zirconium boride (ZrB₂) (space group P6/mmm), diffusion of interstitial iridium / RPBE on r2SCAN geometries (remark: not checked against measurements) / migration barrier (within the (001) plane) 3.55 eV / upper bound on the migration barrier (in all three dimensions) 4.01 eV / energy of the true interstitial above the lowest form, where it takes a host atom's site 3.44 eV / migration barrier as a true interstitial, never resting on a host atom's site 0.54 eV
2H-MoSe₂ (space group P63/mmc) doped with 2.0×10²¹ cm⁻³ sulfur occupying 6.25% of the selenium sites, bulk layered host at its undoped r2SCAN+rVV10 lattice constants, regularly spaced neutral dopants, without spin-orbit effects / r2SCAN on r2SCAN+rVV10 geometries (remark: not checked against measurements) / number of free carriers per dopant in the host's bands 0.00
vitreous Zr₂Al₂O₇, reaction Zr-O + HBr → Zr-Br + H-O of one molecule with one Zr-O bond, attack at the Zr of one ZrO8 unit, on a typical 2.17 Å bond whose leaving O is linked to 1 Al and 2 Zr at 97° and 112° to it / r2SCAN on r2SCAN+rVV10 geometries (remark: the same calculation in r2SCAN+rVV10 missed its lab check on reaction energies; a learned potential made the glass; other bonds change too; the search is unsure in glasses with a metal; the molecule splits at another bond first; the attacked bond doesn't fully break) / reaction energy (from the free gas and the empty glass, negative if favourable) 2.84 eV
anatase-structured TiO₂–SnO₂ ordered as a (100) superlattice, 2 and 2 cation planes in turn, stress-free, space group Pmna, the ideal anatase cell's axes, single domain at 0 K and fixed strain / PBEsol (remark: the same calculation in r2SCAN+rVV10 missed its lab check) / mean static permittivity 35.7 / static permittivity normal to the layers 18.9 / static permittivity along a 18.9 / static permittivity along b 70.4 / static permittivity along c 17.7
α-Al₂O₃(0001) (hydroxylated, bridging OH: 15.3 nm⁻²), band of the Al-O stretch of OH bonded to two Al (mixed with the bend of OH bonded to two Al; one mode per cell) at the reacting site after the step O-H* + (O)2HfCl2* → (O)3HfCl* + HCl (earlier: HfCl4 binds at O-H and loses Cl as HCl, then the grafted group loses Cl as HCl to another O-H), supercell cross-section 1.4 nm² / r2SCAN+rVV10 (remark: such values missed their lab check in r2SCAN+rVV10; the product may have lower forms; less sure, as it couples to atoms that were held) / harmonic wavenumber 693 cm-1
diplatinum silicide (Pt₂Si) (space group I4/mmm), under (010)[100] shear, all other stress components relaxed / RPBE (remark: the same calculation in r2SCAN missed its lab check; the crystal gives way abruptly) / ideal shear strength (first peak of the true stress) 5.64 GPa
amorphous InGaZnO_x (In/Ga/Zn molar ratio 1/2/1), O atom (neighbours Ga at 1.91 Å (which has 3 O), In at 2.09 Å (6 O), In at 2.10 Å (6 O); 3.18 Å from the defect) at an O vacancy (charge 0; the missing O was bonded to 1 In and 2 Ga; nearest metals Ga at 1.5 Å, Ga at 1.8 Å, In at 2.9 Å, In at 2.9 Å and Zn at 3.2 Å) / r2SCAN with half a core hole (remark: such values missed their lab check; a learned potential made the glass) / shift of the onset of the O K-edge absorption (relative to the same atom without the defect) -0.49 eV / shift of the centroid of the O K-edge absorption (relative to the same atom without the defect) 0.02 eV
zinc-blende ZnSe (space group F4̄3m), gallium at the zinc position, q = +1, n_def = 1 × 10²⁰ cm⁻³, no scattering by free carriers / PBEsol (partly with r2SCAN force constants) + T-matrix and Boltzmann transport (remark: the same calculation in r2SCAN missed its lab check on dopants that give free carriers; the defect's scattering is probably a little low) / mean phonon-defect scattering rate from the force-constant change alone (0.5 THz) 0.0087 ns⁻¹ / mean phonon-defect scattering rate from the force-constant change alone (1 THz) 0.13 ns⁻¹ / mean phonon-defect scattering rate from the force-constant change alone (1.5 THz) 2.0 ns⁻¹ / mean phonon-defect scattering rate from the force-constant change alone (2 THz) 20 ns⁻¹ / mean phonon-defect scattering rate from the force-constant change alone (3 THz) 25 ns⁻¹